DFT results

We ran r2SCAN shifted to the HSE06 gap + SOC on BiLiSe2 (space group No. 166) and found that its ordinary-ray index of refraction at a wavelength of 589 nm is 4.38 and its nc(589 nm) is 4.30.